{"compound": "HfZrO4", "space_group": "Pmmn", "system": "(100) surface, 8.9 Å film", "method": "HSE06@PBE", "ionisation energy [eV]": 6.26}